Simulation summary

compound, symmetry, case, functional, result
Cd1 Pb1 Se1 Te1, "P3m1, no. 156", "(11-20) surface, 9.2 Å thick film", LAK, electron affinity 3.24 eV
ordered PtNiGe0.75Si1.25, "Pm, no. 6", "Ga_Pt (site 2 of 4), with 12.5% gallium", DFT (PBEsol), "near-Fermi-level density of states (DOS, window half-width ≈ 0.4 eV) 0.327 states/eV per atom"